Task: estimate the r²SCAN result for tetragonal KBS₂O₈ (P4/ncc) (at 600 K).
Answer: frequency at 50% cumulative lattice thermal conductivity 69 cm^-1 and frequency at 90% cumulative lattice thermal conductivity 691 cm^-1

Q: What does r²SCAN give for tetragonal TaRhO₄ (I4₁md) (remark: signs depend on the cell's orientation)?
A: The second harmonic generation (SHG) coefficient d31 is -37.2 pm/V and the second harmonic generation (SHG) coefficient d33 is -33.8 pm/V.

Q: What does HSE06 + spin-orbit coupling give for holes in Ag2GeO3 (P212121)?
A: The Seebeck coefficient α for a doping density of 1e+18/cm³ at 600 K is 688 μV/K, the Seebeck coefficient α for a doping density of 1e+19/cm³ at 600 K is 490 μV/K, the Seebeck coefficient α for a doping density of 1e+20/cm³ at 600 K is 294 μV/K and the Seebeck coefficient α for a doping density of 1e+21/cm³ at 600 K is 118 μV/K.

Q: What does r2SCAN + spin-orbit coupling give for electrons in wurtzite AlN (P63mc)?
A: The Seebeck coefficient α for a doping density of 1e+18/cm³ at 600 K is -433 μV/K, the Seebeck coefficient α for a doping density of 1e+19/cm³ at 600 K is -240 μV/K and the Seebeck coefficient α for a doping density of 1e+20/cm³ at 600 K is -85 μV/K.

Q: What does r²SCAN give for orthorhombic SrAsF₅ (Pbcm)?
A: The Fröhlich α (electrons) is 6.32, the Fröhlich electron-phonon coupling parameter for holes is 10.5 and the effective longitudinal optical phonon frequency is 46 meV.

Q: What does r²SCAN give for černýite (SnCdCu₂S₄) (at 300 K)?
A: The median MFP of heat-carrying phonons is 130 nm, the κ-weighted median phonon speed is 2.2 km s⁻¹ and the thermal-conductivity-weighted median phonon lifetime is 55 ps.

Q: What does r2SCAN + spin-orbit coupling give for n-type conduction in orthorhombic IrPTe (Pbca) (remark: The undoped crystal's own electrons and holes change the coefficient by 10 μV/K or more up to 10¹⁸ per cm³ at 900 K, and the second set's often at heavier doping and lower temperature too. Those values hang on the gap, and on giving electrons and holes the same relaxation time. r2SCAN usually makes a gap too narrow. HSE06 gives these bands a gap of 1.54 eV)?
A: The maximum power factor per unit relaxation time (PF/τ) at room temperature is 7.1 ×10¹⁰ W/(m K² s), the maximum power factor per unit relaxation time (PF/τ) at 600 K is 20 ×10¹⁰ W/(m K² s) and the maximum power factor per unit relaxation time (PF/τ) at 900 K is 35 ×10¹⁰ W/(m K² s).

Task: estimate the r²SCAN result for EuCrTeO6 (P-31c) (at 600 K).
Answer: cubic force at classical thermal amplitudes (% of harmonic) 20, percent 4-phonon contribution to τ⁻¹ of heat-carrying phonons 7 and coherence contribution to lattice thermal conductivity in percent 8

Q: What does r2SCAN+rVV10 and r2SCAN give for rhombohedral ScTlSe₂ (R3̄m)?
A: The vibrational frequency with the highest IR intensity is 182 cm^-1, the absolute infrared intensity of the most intense band is 1299 km/mol, the total infrared intensity is 1780 km/mol and the highest polar LO phonon frequency is 296 cm^-1.

Q: What does r²SCAN give for monoclinic RhSbO₄ (P2₁/c)?
A: The root-mean-square displacement of Rh along one axis at 298 K is 0.048 Å, the root-mean-square displacement of Sb along one axis at 298 K is 0.049 Å and the root-mean-square displacement of O along one axis at 298 K is 0.076 Å.

Task: estimate the r²SCAN result for half-Heusler BiPdHo.
Answer: root-mean-square displacement of Ho along one axis at 298 K 0.080 Å, root-mean-square displacement of Pd along one axis at 298 K 0.088 Å and root-mean-square displacement of Bi along one axis at 298 K 0.078 Å

Task: estimate the r²SCAN result for tetragonal In₂TeS₂ (I4₁md) (remark: signs depend on the cell's orientation).
Answer: second harmonic generation (SHG) coefficient d33 11.8 pm/V and second harmonic generation (SHG) coefficient d31 -4.61 pm/V

Task: estimate the r²SCAN result for orthorhombic BaSi₆ON₈ (Imm2) (at 300 K).
Answer: frequency at 50% cumulative lattice thermal conductivity 183 cm^-1 and frequency at 90% cumulative lattice thermal conductivity 429 cm^-1

Q: What does PBEsol + spin-orbit coupling give for hexagonal InPtTh (P6̄2m)?
A: The intraband plasma frequency Ωp is 2.6 eV, the Fermi-surface rms of the electron group velocity is 0.35 ×10⁶ m/s, the electron–phonon coupling-weighted log-average phonon energy ħω_log is 8.5 meV, the root-mean-square phonon energy ħω_2 weighted by electron–phonon coupling is 10 meV, the λ⟨(ħω)²⟩ is 39 meV² and the phonon energy at 50% of the integrated e-ph coupling strength λ is 9.1 meV.

Task: estimate the HSE06 result for sodalite-type Li₄Be₃P₃O₁₂Cl.
Answer: electronic dielectric constant 2.38, index of refraction 1.54, optical birefringence 0.000, sub-gap reflectivity R 0.045 and electronic contribution to the polarizability 19.3 Å³ per formula unit

Q: What does r2SCAN+rVV10 give for cubic ordered Mg₀.₁₂₅Cd₀.₈₇₅Te (F4̄3m)?
A: The F_vib(50 K) is 18 meV/atom, the F_vib(100 K) is 10 meV/atom, the F_vib(200 K) is -21 meV/atom, the F_vib(298 K) is -64 meV/atom, the F_vib(600 K) is -239 meV/atom and the F_vib(1000 K) is -531 meV/atom.

Q: What does r2SCAN+rVV10 give for orthorhombic FeBiBa₂S₅ (Pnma)?
A: The root-mean-square displacement of barium atoms along a at 298 K is 0.107 Å, the RMS atomic displacement (Ba, b axis, 298 K) is 0.100 Å, the Ba c-axis RMS displacement at 298 K is 0.114 Å, the root-mean-square displacement of bismuth atoms along a at 298 K is 0.104 Å, the RMS atomic displacement (Bi, b axis, 298 K) is 0.109 Å and the Bi c-axis RMS displacement at 298 K is 0.119 Å.

Q: What does r2SCAN+U give for rhombohedral SnIn₂MnO₆ (R3) (at 600 K)?
A: The κph is 4.6 W/(m·K), the lattice contribution to thermal conductivity in the isotopically pure limit is 4.6 W/(m·K), the phonon thermal conductivity κph in grains of size 100 nm is 3.2 W/(m·K), the lattice thermal diffusivity is 1.5 mm²/s, the CV is 3.13 MJ/(m³ K) and the specific-heat-weighted anharmonic phonon linewidth in percent of frequency is 4.0.

Q: What does r2SCAN + spin-orbit coupling give for n-type conduction in triclinic Ba₂P₂TeO₉ (P1̄)?
A: The Seebeck coefficient α for a doping density of 1e+18/cm³ at room temperature is -604 μV/K, the Seebeck coefficient α for a doping density of 1e+19/cm³ at room temperature is -406 μV/K, the Seebeck coefficient α for a doping density of 1e+20/cm³ at room temperature is -210 μV/K and the Seebeck coefficient α for a doping density of 1e+21/cm³ at room temperature is -43 μV/K.

Q: What does HSE06 + spin-orbit coupling give for n-type conduction in orthorhombic AlAgSeS (I2₁2₁2₁)?
A: The Seebeck coefficient α for a doping density of 1e+18/cm³ at 900 K is -439 μV/K, the Seebeck coefficient α for a doping density of 1e+19/cm³ at 900 K is -246 μV/K and the Seebeck coefficient α for a doping density of 1e+20/cm³ at 900 K is -92 μV/K.

Q: What does r2SCAN+rVV10 and r2SCAN give for rhombohedral SnPbTe₂ (R3m)?
A: The elastic stiffness constant C11 is 55.8 GPa, the elastic stiffness constant C12 is 23.4 GPa, the elastic stiffness constant C13 is 17.8 GPa, the elastic stiffness constant C33 is 38.8 GPa, the elastic stiffness constant C44 is 14.7 GPa and the elastic stiffness constant C14 is -5.5 GPa.

Q: What does r²SCAN give for CaAl2SiO6 (Cc)?
A: The first-neighbor distance r(Si–O) is 1.60 Å, the first-neighbor distance r(Al–O) is 1.73 Å and the first-neighbor distance r(Ca–O) is 2.35 Å.

Task: estimate the r2SCAN+rVV10 result for orthorhombic PdSe₂ (Pbca).
Answer: root-mean-square displacement of Pd along one axis at 0 K 0.042 Å and root-mean-square displacement of Se along one axis at 0 K 0.042 Å

Task: estimate the r²SCAN result for Ca 2p in orthorhombic SnCa₂O₄ (Pbam) (reference: calcium, in space group 225).
Answer: binding energy below the valence band edge 343.44 eV, core-level binding energy shift -2.76 eV, core-level shift in the initial-state approximation -5.32 eV and screening contribution to the core-level shift 2.56 eV